Simulation summary

Task: estimate the r2SCAN+rVV10//rev-vdW-DF2 result for CH3CH2C(ads) → CH3CHC(ads) + H(ads) on the Ru(10-11) surface (remark: the same calculation in rev-vdW-DF2 missed its lab check).
Answer: activation barrier from the adsorbed reactant 0.52 eV

Q: What does RPBE//rev-vdW-DF2 give for the reaction Mo((CH3)3CN)(N(CH3)2)2* → Mo((CH3)3CN)(N(CH3)2)* + N(CH3)2* on Mo(111)?
A: The activation barrier from the adsorbed reactant is 0.52 eV.

Q: What does RPBE//rev-vdW-DF2 give for the formation of Mo(NH3)Br* and Br* from Mo(NH3)Br2* on the Mo/N-terminated β-Mo2N(001) slab?
A: The activation barrier from the adsorbed reactant is 0.59 eV.

Q: What does r2SCAN+rVV10//rev-vdW-DF2 give for the reaction Rh(C2H4)(Cp)* → Rh(Cp)* + C2H4* on Rh(111) (remark: the same calculation in rev-vdW-DF2 missed its lab check; the slab's lower magnetic state isn't used)?
A: The activation barrier from the adsorbed reactant is 0.43 eV.